Simulation summary

We ran GLLB-SC on NaAgSnTe2 in Pnma and found that its computed excess of the least direct gap over the band gap in GLLB-SC is 0.19 eV. When cubic RbCdF3 in Pm-3m is calculated with GLLB-SC, the computed excess of the least direct gap over the band gap in GLLB-SC is 1.60 eV. We ran GLLB-SC on zinc indium selenide in I-4 and found that its computed excess of the least direct gap over the band gap in GLLB-SC is 0.00 eV. When ZnSi5P in P-3m1 is calculated with GLLB-SC, the computed excess of the least direct gap over the band gap in GLLB-SC is 0.71 eV. When Ag2MgGeSe4 in I-4 is calculated with GLLB-SC, the computed excess of the least direct gap over the band gap in GLLB-SC is 0.00 eV. When stannite Cu2CdGeSe4 in I-42m is calculated with GLLB-SC, the computed excess of the least direct gap over the band gap in GLLB-SC is 0.00 eV. We ran GLLB-SC on LiTaTeO6 in P4_2nm and found that its computed excess of the least direct gap over the band gap in GLLB-SC is 0.25 eV. We ran GLLB-SC on Mg2TaN3 in C2/m and found that its computed excess of the least direct gap over the band gap in GLLB-SC is 0.30 eV.